Computed values

With RPBE, we obtain for MoP (P-6m2) (WC-type structure, in shear on (0001) along [2-1-10], other stresses relaxed) a true shear stress at a shear strain of 21% of 23.9 GPa.
Calculations on a Zn atom (with a share of the trapped electrons; neighbours O at 1.94, 2.00 and 2.21 Å; nearest metal Zn at 2.48 Å; 2.31 Å from the defect) at interstitial H (charge -1; as a hydroxyl; nearest metals Zn at 2.3 Å, Zn at 2.4 Å, Zn at 2.6 Å, Zn at 2.7 Å and Ga at 3.0 Å) in gallium zinc oxide (amorphous, 1 Ga per 2 Zn) with HSE06 on r2SCAN geometries (remark: such values missed their lab check; a learned potential made the glass; metals trap two of the electrons, and in HSE06 such forms are almost never as stable as charge +1; includes a lasting rearrangement of the glass) yield a ⁶⁷Zn quadrupole coupling constant (C_Q) of 25.0 MHz and an electric field gradient asymmetry parameter of 0.58.
With PBE0-D3(BJ)//ωB97X-D3(BJ), we obtain for gas-phase [Ni(tmeda)Cl₂] + F ⟶ [Ni(CH₃N(CH₃)CH₂CHN(CH₃)CH₃)Cl₂] + HF (tmeda: tetramethylethylenediamine) (remark: the same calculation in ωB97M-V missed its lab check on activation energies; spin-contaminated; part of the path wasn't followed, so the barrier may be higher) a 298 K activation enthalpy for the doublet channel measured from the separated-reactant asymptote of -112.7 kJ mol⁻¹.
With r2SCAN on HSE06 geometries, we obtain for the complex formed by a N atom occupying an O lattice site and an In atom occupying a Zn lattice site in zinc oxide (charge +1, spin 1/2, about C1 symmetry, nucleus: Zn with 3 O at 1.93 to 1.96 Å and 1 N at 2.12 Å, 2.12 Å from the atom with the most spin) (remark: the isotropic part lacks core polarization) an isotropic hyperfine coupling constant of ⁶⁷Zn of -34.2 MHz and an axial hyperfine parameter b(⁶⁷Zn) (where A∥ = a + 2b) of 9.73 MHz.